Simulation summary

compound & symmetry & case & method & remark & result \\
\hline
wurtzite AlN & P63mc & Si on Al's site, in its lowest form at each charge & HSE06 & a charge isn't stable at this strain; not checked against measurements & formation enthalpy change of the defect in charge state -1 with +2% equibiaxial strain in the (001) plane, Fermi energy at the valence-band edge -273 meV \\
monoclinic HfO$_{2}$ & - & H–H defect pair (H$_{\mathrm{i}}$–H$_{\mathrm{i}}$), in its lowest form at each charge & HSE06 & it may have changed its form; not checked against measurements & change in defect formation energy at +2% biaxial strain in the (001) plane for charge state 0 -142 meV \\
α-quartz SiO$_{2}$ & - & O–O defect pair (O$_{\mathrm{i}}$–O$_{\mathrm{i}}$), in its lowest form at each charge & HSE06 & the supercell may bias an open shell's anisotropy; depends on the cell's size; it may have changed its form; not checked against measurements & change in defect formation energy at +2% biaxial strain in the (001) plane for charge state 0 -290 meV \\